With GGA-PBEsol, we obtain for Zn10SeSTe8 (C222) an electron band mass of 0.09 m₀.
Calculations on a freestanding sheet of InCl3 (indium trichloride) (keeping the InBr3 lattice) with HSEsol yield an electron band mass of 0.69 m₀.
With HSE06, we obtain for wurtzite cadmium monosulfide (P63mc, #186) (uniaxial [1-100] strain of +1%, laterally clamped) an electron band mass of 0.17 m₀. As measured, unstrained CdS (P63mc) has an electron mass of 0.2 m_e (300 K).
With LDA, we obtain for N (elemental nitrogen) (P63/mmc, #194) (biaxially strained by -1% in the (0001) plane) an electron band mass of 1.51 m₀.
Calculations on FGeH3 (P21/c, #14) with HSE06+D3 yield an electron band mass of 0.59 m₀.
With vdW-DF-cx, we obtain for C6H6S6 (P21/c, #14) (at 6 GPa) an electron band mass of 1.38 m₀.
Calculations on C9H3BCl4F2N2 (P-1, #2) (at 3 GPa) with rVV10 yield an electron band mass of 2.27 m₀.
Calculations on BrISn (Pnma, #62) (biaxially strained by +1.5% in the (001) plane) with LAK yield an electron band mass of 0.47 m₀.
Calculations on Br6InSc (Fm-3m, #225) with r²SCAN (remark: doubtful) yield an electron band mass of 0.44 m₀.
With r²SCAN, we obtain for Pb2S2SeZn (Cmc21, #36) an electron band mass of 0.38 m₀.
Calculations on Ga2S2Te (I41md) (-1% biaxial strain in the (110) plane) with EV93 (remark: doubtful) yield an electron band mass of 0.50 m₀.
With GGA-PBEsol, we obtain for ClCs6F3H2 (Cm, #8) an electron band mass of 0.51 m₀.